Computed values

At the r²SCAN level, FePdPt4P (P4/mmm) shows a sizes of spin moments (with spin-orbit coupling, Fe) of 3.68 μB. According to r²SCAN+U, NaAgPuCl5 (C2/c) has a sizes of spin moments (with spin-orbit coupling, Pu) of 4.56 μB and a net spin moment (with spin-orbit coupling) of 4.86 μB per formula unit. At the r²SCAN+U level, Ce2NpO6 (P-3m1) shows a sizes of spin moments (with spin-orbit coupling, Np) of 2.51 μB and a net spin moment (with spin-orbit coupling) of 2.86 μB per formula unit. According to r²SCAN, AcPuZrO6 (P-31c) has a sizes of spin moments (with spin-orbit coupling, Pu) of 2.54 μB. According to r²SCAN, EuAuSn (Imm2) has a sizes of spin moments (with spin-orbit coupling, Eu) of 6.79 μB. At the r²SCAN level, Ni2Pt9Ag (P4/mmm) shows a sizes of spin moments (with spin-orbit coupling, Ni) of 1.04 μB. At the r²SCAN level, La2YAu (P4mm) shows a sizes of spin moments (with spin-orbit coupling, Y) of 0.21 μB. At the r²SCAN+rVV10 level, TlAg3VSe4 (P-43m) shows a sizes of spin moments (with spin-orbit coupling, V) of 1.11 μB.